Computed values

crystal, space group, system, method, remark, result
amorphous Ga-Zn oxide (Ga:Zn = 2:1), -, nearest metal to an H on metal at an O vacancy holding one H (charge -1; with two electrons trapped on metals), HSE06 ΔSCF on r2SCAN geometries, "not checked against measurements; a learned potential made the glass; without the cell's charged background, about 0.2 eV higher per unit of positive charge; some sites may ionize in a larger cell; some sites include a lasting rearrangement of the glass", "mean shift in Ga 2p core-electron binding energy (ΔCEBE) across 20 sites where the atom is gallium, measured from that element's average in the defect-free film -0.23 eV; minimum Ga 2p core-level binding-energy shift over 20 Ga sites (relative to the Ga mean in the defect-free film) -0.89 eV; Ga 2p core-level binding energy shift relative to the Ga average in the defect-free film (maximum over 20 sites where the atom is Ga) 0.51 eV; Ga 2p XPS binding energy shift from the gallium average of the defect-free film, mean of the 11 sites coordinated to 3 O and 1 H -0.20 eV; Ga 2p XPS binding energy shift from the gallium average of the defect-free film, mean of the 9 sites coordinated to 4 O and 1 H -0.27 eV"
Si, -, "nearest-neighbor Ni_i–Se_Si pair, charge-state-specific ground-state geometry", DD-r2SCAN, -, "lowest of the three principal elastic dipole components, charge +1, Fermi level pinned to the VBM (positive = lattice dilation) 3.4 eV; elastic dipole tensor, middle principal component, q = +1, E_F at VBM, positive if the defect expands the lattice 6.3 eV; P_1 in the +1 charge state for E_F = E_v (elastic dipole principal values ordered P_1 ≥ P_2 ≥ P_3, positive for dilatation of the crystal) 9.0 eV"
clean Ni(111), -, "ordered monolayer of the alkyne C8H6 (R-C≡CH → RCC* + ½ H2, R = phenyl), molecules packed at 4.81 per nm², 2 to a cell", rev-vdW-DF2, this kind of calculation missed its lab check; such tilts were far too large, average angle between the molecular tails and the surface normal 17 deg
α-cristobalite SiO2(101) with 4.9 single silanols per nm², -, "band of the O-H stretch of OH bonded to Ir and Si (one mode per cell) at the reacting site after the step O-H* + Ir(EtCp)(cod) → O-Ir(cod)* + EtCpH (cod = 1,5-cyclooctadiene), 1.6 nm² cell", r2SCAN+rVV10, not checked against measurements; the product may have lower forms, I_IR per cell (E ⊥ surface) 17 km/mol
monoclinic HfO2, P21/c, "Ir_i, charge +2, spin 1/2, about Ci symmetry, nucleus: Hf with 7 O at 2.04 to 2.26 Å, 3.78 Å from the atom with the most spin, mean of 2 alike", r2SCAN on HSE06 geometries, -, net spin within the atom's Voronoi cell -0.001 electrons
rhombohedral LaAlO3, R-3c, "nearest-neighbor Si_Al–N_O pair, charge +4, C1 symmetry, local vibrational mode: the 3rd highest of 5 found about its light atoms, shared by the defect's N and Si", r²SCAN, "its lab check passed, but had no case like this", mode frequency (harmonic) 1010 cm-1; harmonic frequency with the defect's ²⁸Si replaced by ³⁰Si 1000 cm-1; harmonic vibrational frequency with the defect's ¹⁴N replaced by ¹⁵N 1000 cm-1
non-crystalline In-Zn oxide of metal composition In:Zn = 1:1, -, "O atom (bonded to 1 In and 3 Zn at 1.91 to 2.21 Å), melt-quench model no. 5, without defects", r²SCAN, such values missed their lab check; a learned potential made the glass, electric quadrupole coupling constant C_Q of the O-17 nucleus 2.06 MHz; asymmetry parameter of the nuclear quadrupole interaction 0.85
amorphous InGaZnO_x (In/Ga/Zn molar ratio 2/1/2), -, "Zn atom (bonded to 4 O; 3.73 Å from the defect) at an O vacancy holding two H (charge +2; as one H on metal and a hydroxyl; the missing O was bonded to 3 In and 1 Zn; nearest metals Zn at 1.9 Å, In at 2.1 Å, In at 2.2 Å, Ga at 3.7 Å and In at 3.8 Å)", r²SCAN, "not checked against measurements; a learned potential made the glass; without the cell's charged background, about 0.2 eV higher per unit of positive charge; with the core hole its sign may differ", "initial-state Zn 1s core-level shift (CLS) from the mean Zn binding energy in the defect-free film -0.07 eV; ΔE_B(Zn 1s, initial state) with respect to the same site in the defect-free cell 0.00 eV"
SiMe3Cl adsorbed on bare 4H-SiC(11-20), -, "molecular adsorbate, areal density 0.93 nm⁻²", rev-vdW-DF2//r2SCAN+rVV10, "the same calculation in r2SCAN+rVV10 missed its lab check; at best metastable, as a reacted form is lower in r2SCAN+rVV10", "E_slab+ads − E_slab − E_ads,free -0.82 eV"
reaction Mo(N(CH3)2)4* → Mo(CH3NCH2)(N(CH3)2)3* + H* on Si-terminated tetragonal MoSi2(112) precovered with 4.8 H per nm², -, surface cell area 1.65 nm², RPBE//rev-vdW-DF2, the surface itself rearranges; any barrier to entering the layer is left out, "E_a,app (from the gas-phase reactant) 1.03 eV"
bare TiN (100) substrate, -, "F atom (bonded to Ti of the surface) of the adsorbed product of the step WF6 → WF5* + F*, coverage 0.86 × 10¹⁴ cm⁻²", r2SCAN ΔSCF on r2SCAN+rVV10 geometries, "its lab check passed, but had no case like this; the program warned about the relaxation's electronic state; the product may have lower forms", "binding energy of the F 1s photoemission line (zero at the Fermi level, calibrated using one measured line) 683.91 eV"
gas-phase dissociative ionization e⁻ + GeMe3(dmp) → GeMe3⁺ + dmp + 2 e⁻, -, dmp: 3-dimethylaminopropyl, PBE0-D3(BJ)//ωB97X-D3(BJ), not checked against measurements, 0 K thermochemical threshold energy 9.46 eV
"hydroxylated α-Al2O3(0001), with 15.3 bridging OH per nm²", -, "surface O atom (bonded to H and 2 Al, and to Co of the adsorbate; donating an H bond to O; 0.1 Å above the adsorbate-free surface's top heavy atom; one of 2 alike) beside the adsorbed product of the step O-H* + CoCp2 → O-Co(C5H5)* + CpH, coverage 0.73 per nm²", r2SCAN ΔSCF on r2SCAN+rVV10 geometries, "its lab check passed, but had no case like this; the program warned about the relaxation's electronic state; the product may have lower forms", BE(O 1s) relative to E_vac of the surface prior to adsorption (single-line experimental calibration) 535.59 eV; O 1s CLS relative to the substrate component 1.35 eV; initial-state contribution to the substrate-referenced oxygen 1s binding-energy shift 0.88 eV; final-state contribution to the O 1s core-level shift relative to the substrate peak 0.47 eV
a-Nb2O5, -, "reaction Nb-O + H2 → Nb-H + H-O of one molecule with one Nb-O bond, local geometry of one bond selected for a low transition state: length 3.99 Å, Nb–O–Nb angles involving it 55° and 167°, 6 O nearest neighbours at the attacked Nb, 2 Nb at the leaving O", r2SCAN+rVV10, "barely checked against measurements; a learned potential made the glass; other bonds change too; probably about 0.2 eV too low, to judge by coupled cluster on molecules; the search is unsure in glasses with a metal; reducing the cations instead may be far more favourable; the attacked bond doesn't fully break", activation energy relative to the molecule's lowest-energy state next to the bond 0.67 eV
vapor-phase conversion of Ru(CO)4 into RuHF(CO)4 via HF oxidative addition, -, -, PBE0-D3(BJ)//ωB97X-D3(BJ), the same calculation in ωB97M-V missed its lab check on transition metals' reaction enthalpies, heat of reaction ΔH at 298 K -48.4 kJ mol⁻¹
ordered GeSe0.75S0.25, P-1, "Ir_Ge, ordered alloy, Wyckoff 2i, site coordination 1 S + 2 Se, d_avg = 2.53 Å", DD-RSH-CAM, -, "minimum Ir–S interatomic distance in charge state +1 2.40 Å; off-center distance of the Ir dopant, charge state +1 0.95 Å; minimum Ir–S interatomic distance in charge state 0 2.41 Å; off-center distance of the Ir dopant, charge state 0 0.94 Å; minimum Ir–S interatomic distance in charge state -1 2.42 Å; off-center distance of the Ir dopant, charge state -1 0.92 Å"